Calculated properties

With r2SCAN+U, we obtain for a (110)-oriented V$_{2}$O$_{3}$ surface (Iba2) (V-terminated, with 3 O beneath, from the bulk band edges) an ionization potential of 4.39 eV.

With r2SCAN+rVV10, we obtain for a (100)-oriented PtB$_{2}$S$_{4}$O$_{16}$ surface (P-1) (O-terminated, with SO$_{2}$ beneath, from the bulk band edges) an ionization potential of 7.65 eV.

Calculations on the (10-2) surface of C9H4MnN2O4 (P21/c) (ending in OH over H, from the bulk band edges) with r2SCAN+rVV10 yield an ionization potential of 5.06 eV.

Calculations on a (0001)-oriented TlTbS$_{2}$ surface (R-3m) (terminated by half a plane of Tl, with S beneath, from the bulk band edges) with HSE (remark: 4f levels left out) yield an ionization potential of 4.16 eV.

With HSE, we obtain for a (010)-oriented orthorhombic Y$_{2}$W$_{3}$O$_{12}$ surface (terminated by 2 O, with 2 O, W and 2 W beneath, from the bulk band edges) an ionization potential of 10.82 eV.

With HSE, we obtain for a (010)-oriented MnTiSb$_{2}$O$_{8}$ surface (Cmmm) (terminated by 2 O, with MnTiSb$_{2}$O$_{4}$ beneath, from the bulk band edges) an ionization potential of 7.01 eV.

With r2SCAN+U, we obtain for a (10-11)-oriented Ba$_{2}$MnB$_{6}$O$_{12}$ surface (R-3) (O-terminated, with O beneath, from the bulk band edges) an ionization potential of 5.41 eV.

Calculations on a (101)-oriented Sr$_{2}$ZrO$_{4}$ surface (Pbam) (O-terminated, with O and Sr beneath, from the bulk band edges) with r²SCAN yield an ionization potential of 4.62 eV.

Calculations on a (110)-oriented K$_{3}$SbSe$_{3}$ surface (P2$_{1}$3) (K-terminated, with Se and 2 Se beneath, from the bulk band edges) with r2SCAN+rVV10 yield an ionization potential of 3.56 eV.

With r²SCAN, we obtain for the (010) surface of Ag2FeSiS4 (Pc) (ending in S over AgFeS, from the bulk band edges) an ionization potential of 5.51 eV.

Calculations on a (110)-oriented Cu$_{2}$GaAlS$_{4}$ surface (I-4) (CuAlS$_{2}$-terminated, with CuGaS$_{2}$ beneath, from the bulk band edges) with HSE yield an ionization potential of 6.22 eV.

With r²SCAN, we obtain for a (10-11)-oriented Y$_{3}$InO$_{6}$ surface (R-3) (terminated by half a plane of In, with YO beneath, from the bulk band edges) an ionization potential of 5.89 eV.